{"formula": "elementary step MoO(C2H5)Cl2* + H* → MoOCl2* + C2H6* on Mo(110)", "xc": "r²SCAN+rVV10//rev-vdW-DF2", "remark": "this method puts whole depositions too far uphill", "ΔE of reaction with adsorbates at infinite separation [eV]": 0.67}